At the HSE06 on r2SCAN geometries level, a metal with a share of the trapped electrons at an O vacancy (charge 0) in amorphous In-Ga oxide (In:Ga = 1:1) (remark: such values missed their lab check, which had only other elements; a learned potential made the glass; some sites may ionize in a larger cell; some sites aren't minima in HSE06; some sites include a lasting rearrangement of the glass) shows an average absolute ¹¹⁵In quadrupole coupling constant C_Q over 31 sites occupied by In of 271 MHz, a magnitude of the ¹¹⁵In NQCC C_Q, lowest of 31 In-occupied sites of 59 MHz, a max abs(C_Q) for ¹¹⁵In over 31 sites where that atom is In of 432 MHz, a 1σ width of the distribution of indium-115 quadrupolar coupling (C_Q) magnitudes over 31 In sites of 87 MHz, an absolute value of C_Q(¹¹⁵In), averaged over the 4 sites with 3-fold oxygen coordination of 298 MHz and an absolute value of C_Q(¹¹⁵In), averaged over the 20 sites with 4-fold oxygen coordination of 285 MHz.